Calculated properties

DFT (r2SCAN) predicts that C7 Sb2 Zr8 (P-3m1) has a magnetization M of 0.00 μ_B/atom.
DFT (r2SCAN) gives the (0001) La23 Zr1 surface (P6<sub>3</sub>/mcm) a specific surface energy of 0.76 J m-2.
r2SCAN+rVV10 gives Fe2 Ru8 Si3 Sn2 Ti5 (I4/mmm) a modulus of rigidity (G) of 134 GPa and an elastic modulus (E) of 335 GPa.
DFT (r2SCAN) predicts that the (110) B2 RhBe surface has a specific surface energy of 2.43 J m-2.